First-principles data

In the lab, LiBH4 (phase not stated) shows a density of 0.66 g/cm³ (298 K, orthorhombic). At the rev-vdW-DF2 level, LiBH4 (P42/mnm) shows a ρ_calc of 0.76 g/cm³ and an energy relative to the most stable decomposition products of 5 meV per atom. At the r2SCAN level, ReAgO₄ (No. 2) shows a calculated smallest direct band-gap energy Eg,dir of 2.68 eV. According to r2SCAN+rVV10, SnLaCsSe₄ (No. 4) has a calculated band gap Eg of 2.08 eV. According to optB86b-vdW, ReOBr₂ (No. 12) has a total magnetic moment per atom of 0.00 μB/atom. At the r2SCAN level, ZnNaP (No. 187) shows a high-frequency dielectric constant ε∞ of 7.58, a lowest optical phonon frequency of 115 cm⁻¹, a highest Γ-point phonon frequency including LO–TO splitting of 393 cm⁻¹ and a vibrational frequency of sodium moving in phase with its own copies of 123 cm⁻¹. According to r2SCAN, TaTl₅O₅ (No. 36) has a total magnetic moment per atom of 0.00 μB/atom. At the r2SCAN level, Al₃W (No. 12) shows a total magnetic moment per atom of 0.00 μB/atom. At the r2SCAN level, Pd₃KAs₄ (No. 191) shows a ρ_calc of 5.30 g/cm³, a cohesive energy Ec of 3.35 eV per atom and a N(EF) of 0.40 per eV per atom. According to PBEsol, Reuss's bound at 300 K, ZrPtSi (F-43m) has a PBEsol-calculated K_Reuss at 300 K of 164 GPa. According to an independent-particle absorption spectrum (r2SCAN+rVV10, shifted to HSE06's gap), CdRb₂F₄ (No. 139) (gap: HSE06, wavelength: 589, thickness: 500) has an Abbe number of 82.6. According to r2SCAN, LiSi₈ (No. 160) has a total magnetic moment per atom of 0.00 μB/atom. According to r2SCAN+rVV10, CuCaICl₂ (No. 164) has a total magnetic moment per atom of 0.00 μB/atom. According to r2SCAN, with a core hole, AlTm₂Ge₃ (No. 62) has a mean EB(Al 2p3/2) with the core hole included of 73.09 eV and a range of Al 2p3/2 core-level binding energies across sites of 0.00 eV. At the r2SCAN level, Na2Be3Al2F14 (P21/m) shows a high-frequency dielectric constant ε∞ of 1.68. According to r2SCAN+rVV10 with independent particles and r2SCAN+rVV10's gap, where absorption reaches 1 per μm, Rb2PtAs2 (Cmcm) has a photon energy at which the absorption coefficient reaches 1 μm⁻¹ of 1.32 eV. At the r2SCAN level, Sn₂GeS₄ (No. 9) shows a ρ_calc of 3.62 g/cm³, an energy relative to the most stable decomposition products of 45 meV per atom and a cohesive energy Ec of 3.59 eV per atom.